Computed values

m-hafnium dioxide, vacancy-Sc pair (V_O–Sc_Hf), O site with 4 Hf ligands, mean bond length 2.20 Å, net spin moment 1 μB when the charge is 0 and 0 μB when it is -1, metastable geometry at charge 0
functional: HSE06
remark: such barriers missed their lab check, and real ones can be far lower
classical electron trapping barrier from configuration-coordinate potential energy curves, defect charge 0 before capture: 0.15 eV
E_b (Marcus), electron capture, q = 0: 0.14 eV